DFT results

* AuCa2Sb (Amm2, #38): r2SCAN+rVV10 states at the Fermi level per eV per atom of its element (Ca 3d) 0.24, states at the Fermi level per eV per atom of its element (Au 5d) 0.020, states at the Fermi level per eV per atom of its element (Sb 5s) 0.003, states at the Fermi level per eV per atom of its element (Sb 5p) 0.27
* Co2MgSrF8 (P2/m, #10): HSE06 calculated least direct gap 5.19 eV
* PtIr4Ca2B4 (Fmmm, #69): r2SCAN (remark: metallic, and in good metals electrons carry most of the heat) bulk over shear modulus 1.82, longitudinal sound speed 5.37 km/s, transverse sound speed 3.03 km/s, mean sound speed 3.37 km/s, Debye temperature 416 K, minimum lattice thermal conductivity 1.1 W/(m K)
* NiFeV2 (P4/mmm, #123): r2SCAN mean Bader basin volume (V) 10.5 Å³, mean Bader basin volume (Fe) 14.3 Å³, mean Bader basin volume (Ni) 14.6 Å³